DFT results

1. carbon substituting for silicon with added fluorine close to the interface of SiO2 with the (0001) and (000-1) faces of 4H-SiC, 0.8 Å deep in 4H-SiC, interface 1, Si-face (0001) 4H-SiC/SiO2: r²SCAN (remark: one site in one model; one charge is only metastable; the same calculation in HSE06 missed its lab check) 0/-1 trap level above the valence band edge of 4H-SiC 3.62 eV